Compound	Case	Method	Remark	Result
wurtzite AlN with Zn on 16.7% of the cation sites and Ti on 16.7% of the cation sites	(0001) film at -1% biaxial strain, one quasi-random Al32Zn8Ti8N48 cell, single domain	PBEsol	not checked against measurements	33 component of the piezoelectric stress tensor e 1.42 C m⁻²; 31 component of the piezoelectric stress tensor e -0.64 C m⁻²; 15 component of the piezoelectric stress tensor e -0.32 C m⁻²; e31,eff of a substrate-clamped thin film -1.22 C m⁻²
polar orthorhombic (Pca2_1) ZrO2, Ce on 12.5% of cation sites, dopants filling adjacent cation planes in turn, planes normal to the polar phase's c axis	σ = 0, Zr28Ce4O64 simulation cell, monodomain, direction 1 = longest axis, direction 3 = +P defined from the fluorite structure	PBEsol	not checked against measurements	33 component of the piezoelectric stress tensor e -1.68 C m⁻²; 31 component of the piezoelectric stress tensor e -1.20 C m⁻²; 32 component of the piezoelectric stress tensor e -1.92 C m⁻²; 15 component of the piezoelectric stress tensor e -0.11 C m⁻²; 24 component of the piezoelectric stress tensor e 0.75 C m⁻²
polar orthorhombic (Pca21) HfO2 with N on 3.12% of the anion sites and F on 3.12% of the anion sites	σ = 0, Hf32O60N2F2 simulation cell, monodomain, direction 1 = longest axis, direction 3 = +P defined from the fluorite structure	HSE06	not checked against measurements	33 component of the piezoelectric stress tensor e -1.03 C m⁻²; 31 component of the piezoelectric stress tensor e -1.78 C m⁻²; 32 component of the piezoelectric stress tensor e -1.33 C m⁻²; 15 component of the piezoelectric stress tensor e -0.31 C m⁻²; 24 component of the piezoelectric stress tensor e 0.49 C m⁻²
wurtzite GaN doped with 8.33% B on the cation sites	(0001)-oriented film at +3% biaxial strain, single Ga44B4N48 special quasirandom structure, monodomain	LDA	not checked against measurements	33 component of the piezoelectric stress tensor e 1.12 C m⁻²; 31 component of the piezoelectric stress tensor e -0.15 C m⁻²; 15 component of the piezoelectric stress tensor e -0.10 C m⁻²; e31,eff of a substrate-clamped thin film -0.43 C m⁻²